crystal  symmetry  case  method  result
CuAgAsP3  P21/c  -  r2SCAN+rVV10  G-modulus 42 GPa; tensile modulus 108 GPa
ordered Cs<sub>0.5</sub>Rb<sub>1.5</sub>Te<sub>1.5</sub>S<sub>1.5</sub>  P1, #1  -  r2SCAN+rVV10  magnetic moment 0.00 μ_B/atom
Cu<sub>3</sub>CsS<sub>3</sub>  Pm-3n, #223  (211) surface plane  DFT-r2SCAN  specific surface energy 0.37 J/m^2
Sb<sub>2</sub>Te  P-3m1, #164  -  r2SCAN+D4  density 6.82 g/cc; energy relative to the most stable decomposition products 94 meV/atom; density of states at the Fermi level 0.50 per eV per atom